tetragonal Ti6CBi2 (101) (space group I4/mmm), film 19.4 angstroms in thickness | SOGGA (remark: doubtful: the average over energy may be far from the value at the Fermi level itself, and can even change the other way) | density of states within about 0.2 eV of the Fermi energy: 1.067 states/eV per atom
cubic CrIr3 (311) (space group Pm-3m), film 3.4 angstroms in thickness | DFT (PBEsol) | density of states within about 0.2 eV of the Fermi energy: 1.424 states/eV per atom | electron spin polarization in an energy window around E_F: 16.50 % | largest atomic spin magnetic moment: 2.354 μB
tetragonal Sr2TaO4 (100) (space group I4/mmm), film 4.0 angstroms in thickness | HSE06 hybrid DFT | density of states within about 0.2 eV of the Fermi energy: 0.380 states/eV per atom
orthorhombic Sc2ZrO (100) (space group Cmmm), film 4.8 angstroms in thickness | MVS | density of states within about 0.2 eV of the Fermi energy: 1.150 states/eV per atom
tetragonal InAl5 (110) (space group P4/mmm), film 8.3 angstroms in thickness | r2SCAN+rVV10 (remark: doubtful) | density of states within about 0.2 eV of the Fermi energy: 0.393 states/eV per atom
tetragonal Nb3Au (110) (space group P4/mmm), film 4.8 angstroms in thickness | HSE06 hybrid DFT (remark: doubtful) | density of states within about 0.2 eV of the Fermi energy: 0.830 states/eV per atom
RuIr8, (110) film, about 12 Å thick ({100} on the underlying cubic axes), with Au for the outermost Ir | HISS | density of states within about 0.2 eV of the Fermi energy: 0.623 states/eV per atom
hexagonal Pt2Te (10-10) (space group P6_3/mmc), film 13.5 angstroms in thickness | r2SCAN+SOC (remark: doubtful) | density of states within about 0.2 eV of the Fermi energy: 0.541 states/eV per atom
YPt2Pd3 (space group R-3m), (0001) surface, 7.0 Å film | vdW-DF3-opt1 (remark: doubtful) | density of states within about 0.2 eV of the Fermi energy: 0.992 states/eV per atom
rhombohedral Fe2CoNi2 (10-11) (space group R-3m), film 8.5 angstroms in thickness | r2SCAN meta-GGA (remark: doubtful: the cells may differ in a second way, such as a distortion that only some of them made, so their differences needn't come from the stated change) | density of states within about 0.2 eV of the Fermi energy: 0.729 states/eV per atom
ThSi2-type YSi2 (space group I41/amd), (110) surface, 11.1 Å film | r2SCAN+SOC | density of states within about 0.2 eV of the Fermi energy: 0.449 states/eV per atom
orthorhombic Nb2W2Mo (110) (space group Fmm2), film 9.1 angstroms in thickness | HSE06 hybrid DFT | density of states within about 0.2 eV of the Fermi energy: 0.601 states/eV per atom